SCAN+rVV10 gives MnZnSe2 (No. 115) (remark: not the ground state) a hole effective mass mh* harmonically averaged over directions of 0.389 m_e and a largest atomic spin magnetic moment of 4.350 Bohr magnetons. LDA predicts that 3R-NbSe2 (R3m) (-0.5% uniaxial strain along [11-20]) has a mean density of states in a window of roughly ±0.2 eV centred on EF of 0.868 states/eV per atom, a Fermi-surface average of vF of 2.681 10⁵ m/s, an E_strain of 0.277 meV per atom and a uniaxial stress (tension positive) of -0.711 GPa.